Calculated properties

Compound  Theory  Remark  Result
orthorhombic Cu3Ge(001) with a cubic Pd3Sn(100) overlayer  r2SCAN+rVV10  -  work of interfacial separation 3.22 J m-2; d_min (film–substrate) 2.34 Å; Φ(Pd3Sn) − Φ(Cu3Ge) 0.30 eV
orthorhombic Bi2TeO6(010) with a tetragonal CuMnAs(001) overlayer  r2SCAN+rVV10  this method failed a lab check: work of separation  work of interfacial separation 1.95 J m-2
X1-La2SiO5(100) with a tetragonal ZrO2(001) overlayer  r2SCAN+rVV10  -  work of interfacial separation 1.46 J m-2; d_min (film–substrate) 2.06 Å; dipole potential step across the interface 1.72 eV
hexagonal Dy(10-10) with an antiperovskite Ti3AlN(100) overlayer  r2SCAN+rVV10  -  work of interfacial separation 2.40 J m-2; d_min (film–substrate) 2.80 Å; Φ(Ti3AlN) − Φ(Dy) 0.69 eV
D0a TaNi3(100) with a hexagonal LaZn5(11-21) overlayer  r2SCAN+rVV10  -  work of interfacial separation 3.60 J m-2; d_min (film–substrate) 2.44 Å; Φ(LaZn5) − Φ(TaNi3) -1.30 eV
β-ZrMo2O8(001) with a tetragonal AlGaAs2(100) [zincblende (110)] overlayer  r2SCAN+rVV10  -  work of interfacial separation 0.88 J m-2; d_min (film–substrate) 1.80 Å; dipole potential step across the interface 0.15 eV
Na(110)/BeAl2O4(100) (olivine type) stack  r2SCAN+rVV10  this method failed a lab check: a work of adhesion's change between two substrates  work of separation (WoS) 1.35 J m-2; adhesion work (no more than twice the surface energy of the metal) 0.53 J m-2; θc 0 degrees
Na(110)/NiSi(210) (MnP type) stack  r2SCAN+rVV10  -  work of separation (WoS) 1.66 J m-2; adhesion work (no more than twice the surface energy of the metal) 0.53 J m-2; θc 0 degrees; equilibrium interface separation deq 1.73 Å